Calculated properties

r2SCAN on r2SCAN+rVV10 geometries gives a surface O atom (bonded to 4 La; 0.9 Å below the adsorbate-free surface's top heavy atom) beside reacted HBr (split into Br (on La) and H (on O)) on clean hexagonal La₂O₃(0001) (adsorbed at a surface density of 0.83 × 10¹⁴ per cm²) (remark: other products may be lower; a little less sure, as it converged slowly) a Bader charge of O (with the core hole, counting its charge) of -0.85 e.
DFT-PBEsol gives a supported Sb4 cluster on low-cristobalite SiO₂(101) covered with OSiMe3 at 2.4 groups/nm² and OH at 2.4 groups/nm² (no chemical reaction with the support) (remark: the same calculation in r2SCAN+rVV10 missed its lab check; may include a change of the surface itself; the flat form isn't level) an energy of the heaped or upright form less the flat-lying form of -1.97 eV.
DFT-HSE06 gives the nitrogen vacancy with an added oxygen atom near the interface of Al₂SiO₅ deposited on GaN(0001) (Ga-face GaN(0001)/Al₂SiO₅, interface no. 1, 1.5 Å on the GaN side) (remark: one site in one model; the defect moves or rebonds away from this site; not checked against measurements) a binding energy (positive if bound) relative to a free O atom (charge +1 before and after) of 7.25 eV.
harmonic transition-state theory on optB88-vdW//rev-vdW-DF2 gives the reaction cyclo[CCH2CH2CHCHCH2CH2CH]* + O* → cyclo[CCCH2CH2CHCHCH2CH2]* + OH* on Ir(100) (remark: the same calculation in rev-vdW-DF2 missed its lab check on barriers) a log10 of the forward rate constant in s⁻¹ (200 °C, per site at unit coverages) of 10.7, a log10 of the forward rate constant in s⁻¹ (300 °C, per site at unit coverages) of 11.1, a log10 of the forward rate constant in s⁻¹ (400 °C, per site at unit coverages) of 11.4 and a log10 of the backward rate constant in s⁻¹ (300 °C, per site at unit coverages) of 4.9.
rev-vdW-DF2 predicts that the Si₃H₈ adsorbate on a C54-type TiSi₂(111) slab with Si termination and 4.4 preadsorbed CH₃CH(CH₃)O per nm² (slab area 1.36 × 10⁻¹⁴ cm² per cell) (remark: the surface itself rearranges; the layer rearranges into a lower form than its reference; an adsorbed state may be short-lived; it may split as it lands; the search may have missed a lower arrangement of the layer) has a longest Si-H bond length within the adsorbate of 1.50 Å and a Si-Si bond length within the adsorbate of 2.35 Å.
r2SCAN ΔSCF on HSE06 geometries gives an N atom (bonded to 1 Al at 1.89 Å and 3 Ga at 1.95 to 1.96 Å; 3.3 Å from the defect's centre; 4.1 Å into the Al0.25Ga0.75N from the interface at the N face (000-1) of GaN) at an N vacancy (charge 0; spin moment 1 μB; 4.1 Å into the Al0.25Ga0.75N from the interface at the N face (000-1) of GaN) in a stack of coherently strained Al₀.₂₅Ga₀.₇₅N on GaN(0001) (remark: atoms' shifts narrowly missed their lab check; one small model of the interface; the alloy is an ordered stand-in; the mean of any spin-split line; includes this model's interface dipole) a core-level N 1s binding-energy shift (relative to the mean line inside the GaN without the defect) of -0.24 eV.
harmonic transition-state theory on rev-vdW-DF2 predicts that PO* + * → O* + P* on Pt(111), with * a surface site (remark: this method missed its lab check on barriers) has a log10 of the forward rate constant in s⁻¹ (200 °C) of -9.9, a log10 of the forward rate constant in s⁻¹ (300 °C) of -6.0, a log10 of the forward rate constant in s⁻¹ (400 °C) of -3.2 and a log10 of the backward rate constant in s⁻¹ (300 °C, per site at unit coverages) of 3.4.
one-shot HSE06 on r2SCAN+rVV10 orbitals and geometries gives an unsupported ultrathin film of rutile-phase TiO₂ (P42/mnm) consisting of 6 cation planes parallel to (110) (2×1 surface cell, unpassivated surfaces, 1 Al_Ti and 1 F_O co-doping per 38 Å² supercell, dopants in the next-to-outermost cation layer) (remark: not checked against measurements; the k-mesh can miss a band edge) an ionisation energy (face near the dopants) of 8.16 eV and an ionisation energy (far face) of 8.26 eV.
ωB97M-V/SMD//B3LYP-D4 gives the second transition state for Si–O bond cleavage in Si(OH)₃-OSi(OH)₂F (SiO₂ cluster model) by H₃PO₄ in aqueous solution (3 further explicit waters, etchant at 1 mol/L, associative path; at this point: H transfer) a Si-O Wiberg bond order (bond to the leaving group) of 0.64, an intrinsic atomic orbital charge on the central Si of 1.89 e and an intrinsic atomic orbital charge on the leaving O of -1.02 e.
rev-vdW-DF2 predicts that C2H5 adsorbed on Ru(0001) precovered with 5.9 Cl per nm² (1.02 nm² cell) (remark: this method missed its lab check on clean surfaces) has a formation energy (against CH4(g) and H2(g)) of 1.12 eV and a change in adsorption energy from the clean surface (positive if weaker) of 0.38 eV.
LAK ΔSCF on r2SCAN geometries gives amorphous In-Ga-Zn oxide (In:Ga:Zn = 2:1:2) (defect-free, quenched sample 5) (remark: such values missed their lab check; a learned potential made the glass) a change in the mean binding-energy difference O 1s less In 3d (relative to crystalline In2O3) of 0.08 eV, a change in the mean binding-energy difference O 1s less Ga 2p (relative to crystalline β-Ga2O3) of -0.35 eV and a change in the mean binding-energy difference O 1s less Zn 2p (relative to crystalline ZnO) of -0.39 eV.
RPBE on r2SCAN geometries gives vacancy-mediated migration of Cd in RhSi (rhodium silicide) (space group Pnma, No. 62) (Si-substitutional, in a pair with V_Si, axes chosen so that c > a > b) (remark: not checked against measurements; activation energies built on it missed their lab check) a migration barrier (along [010]) of 1.11 eV, a upper bound on the migration barrier (in all three dimensions) of 2.16 eV and a top of the highest hop in which the guest moves (above the lowest guest-vacancy pair) of 0.39 eV.
DD-PBE0 on HSE06 geometries gives a defect pair of an Al atom occupying a Si lattice site and a B atom occupying a C lattice site (Al_Si–B_C) in zinc-blende silicon carbide (3C polytype, charge -1, spin 1/2, about C3v symmetry, nucleus: Si with 4 C at 1.87 to 1.89 Å, 4.66 Å from the atom with the most spin, mean of 3 alike) a net spin on the atom (in its Voronoi cell) of 0.006 electrons.
DFT-r2SCAN predicts that an In atom (bonded to 6 O; 2.69 Å from the defect) at interstitial H (charge +1; as a hydroxyl; nearest metals Ga at 2.4 Å, In at 2.7 Å, Ga at 3.0 Å, Zn at 3.1 Å and Ga at 3.4 Å) in amorphous In-Ga-Zn oxide (In:Ga:Zn = 1:4:1) (remark: such values missed their lab check, which had only other elements; a learned potential made the glass; the sign means little, as η is near 1) has a quadrupole coupling C_Q of ¹¹⁵In of -131 MHz and a field-gradient asymmetry η of 0.95.
RPBE gives Sn substituting for Al at the (211) twin boundary in θ-CuAl2 (1.36 solute atoms per nm²) (remark: not checked against measurements; may include another fault beside the boundary) a segregation energy from the same sort of site in bulk CuAl2 (negative if bound) (most stable site) of -0.10 eV.
ωB97X-D3(BJ) predicts that the reactant complex of the gas-phase protolysis Si(CH3)4 + HI → SiI(CH3)3 + CH4 (singlet) has an entropy at 298 K and 1 bar relative to the separated reactants of -71.9 J/(mol K) and a total Hirshfeld charge on the first reactant's atoms of -0.02 e.
DFT-PBEsol gives an Ir adatom on Al(110) (remark: the same calculation in r2SCAN+rVV10 missed its lab check on metal adatoms; the adatom is metastable, as it's lower once it enters or rearranges the surface) an adsorption energy from the free atom (negative if bound) of -9.272 eV.
optB86b-vdW predicts that a bilayer of GaSe-type GaInSe2 (Se-Ga-In-Se from the bottom) on ZrSe2 in AbC AccA stacking (atomic planes listed from the bottom, A/B/C for anions, layers strained to share one in-plane unit cell) (remark: not checked against measurements) has an electrostatic potential step (vacuum above minus below) of -199.7 mV, an interlayer shear mode of rigid layers of 14.4 cm-1 and an interlayer breathing mode of rigid layers of 28.5 cm-1.
PBEsol (partly with r2SCAN force constants) + T-matrix and Boltzmann transport predicts that a Rh atom occupying a Si lattice site (Rh_Si) in β-silicon nitride (net charge +1 per defect, number density 1 x 10^20/cm^3, scattering by free charge carriers excluded) (remark: the same calculation in r2SCAN missed its lab check on dopants that give free carriers; the defect's scattering is probably a little low; this method makes the pure crystal's conductivity far too high) has a mean phonon-defect scattering rate (2 THz) of 7.3 ns⁻¹, a mean phonon-defect scattering rate (3 THz) of 220 ns⁻¹, a mean phonon-defect scattering rate (4 THz) of 370 ns⁻¹, a mean phonon-defect scattering rate (6 THz) of 160 ns⁻¹, a mean phonon-defect scattering rate (8 THz) of 150 ns⁻¹ and a mean phonon-defect scattering rate (12 THz) of 140 ns⁻¹.
DFT-r2SCAN predicts that an O atom (bonded to 2 In and 2 Ga; 3.20 Å from the defect) at an O vacancy with one H 3.4 Å away (charge -1; as H on metal; the missing O was bonded to 1 In, 1 Ga and 2 Zn; the metals nearest to the vacant site are In at 1.4 Å, In at 2.1 Å, In at 2.1 Å, Zn at 3.0 Å and Ga at 3.4 Å) in amorphous 4:2:3 indium-gallium-zinc oxide (remark: such values missed their lab check; a learned potential made the glass; metals trap two of the electrons, and in HSE06 such forms are almost never as stable as charge +1) has a quadrupole coupling C_Q of ¹⁷O of 2.32 MHz and a field-gradient asymmetry η of 0.46.
r2SCAN+rVV10 gives C in place of Si at the Pnma NiSi(010)–2L graphene coincidence interface (most open Si site, substitutional, solute density 1 per 1.13 nm², matching ratio 4:21 surface cells, θ = 12.6°, graphene strain of 2.4% and 1%) (remark: not checked against measurements; an idealized interface, with no sites tried inside the graphene; a lower, rearranged form isn't counted) a segregation energy from a substitutional site in bulk NiSi (negative if bound) of -0.89 eV.
DFT-r2SCAN predicts that near-interface O vacancy in Al₂O₃/Al₀.₂₅Ga₀.₇₅N(0001) (a-Al₂O₃/Al₀.₂₅Ga₀.₇₅N(0001) Ga-face, interface 1, 3.1 Å into the a-Al₂O₃, site bonded to 3 Al) (remark: one site in one model; not converged with the cell's size; a lower structure may be missing; the same calculation in HSE06 missed its lab check) has a transition level above valence band of Al0.25Ga0.75N (+2/0) of 2.47 eV.
transition-state theory on RPBE with r2SCAN+rVV10's prefactor gives a single Mn adatom on Au(111) under 3% of biaxial compression (remark: not checked against measurements; the adatom is metastable, as it's lower once it enters or rearranges the surface; only a scale, as the barrier is under 3 kT) a rate per path of hopping in the easiest direction (25 °C) of 1e+12 s⁻¹, a rate per path of hopping in the easiest direction (100 °C) of 1.2e+12 s⁻¹, a rate per path of hopping in the easiest direction (250 °C) of 1.5e+12 s⁻¹ and a rate per path of hopping in the easiest direction (400 °C) of 1.6e+12 s⁻¹.
DFT-HSE06 predicts that Na on Mg's site next to Ti on Mg's site in MgO (space group Fm-3m) (in its lowest form at each charge) (remark: the supercell may bias an open shell's anisotropy; not checked against measurements) has a slope of the formation energy with tensile biaxial strain in the (001) plane (charge 0, minimum over orientations) of -104 meV/%, a slope of the formation energy with tensile biaxial strain in the (001) plane (charge 0, maximum over orientations) of -68 meV/%, a slope of the formation energy with tensile strain under uniaxial stress along [110] (charge 0, minimum over orientations) of -49 meV/% and a slope of the formation energy with tensile strain under uniaxial stress along [110] (charge 0, maximum over orientations) of -31 meV/%.